ωB97X-D3(BJ) predicts that the gas-phase WOF4···Zn(C2H5)2 adduct formed prior to ligand exchange to WO(C2H5)F3 and Zn(C2H5)F (singlet) has a distance between the W and F atoms whose bond is broken in the reaction of 1.89 Å, a Mayer bond order of the W–F bond broken in the reaction of 0.87, a distance between the Zn and C atoms whose bond is broken in the reaction of 2.00 Å, a Mayer bond order of the Zn–C bond broken in the reaction of 0.78, a distance between the W and C atoms that become bonded in the reaction of 2.75 Å and a W-C MBO (bond formed on reaction) of 0.22.
DD-RSH-CAM predicts that Si on Ti's site in tetragonal PbTiO3 (space group P4mm) (remark: this charge state isn't settled) has a nearest-neighbour Si–O distance, charge state +2 of 1.62 Å, a Δr(Si) from the lattice site, q = +2 of 0.02 Å, a nearest-neighbour Si–O distance, charge state 0 of 1.62 Å and a Δr(Si) from the lattice site, q = 0 of 0.04 Å.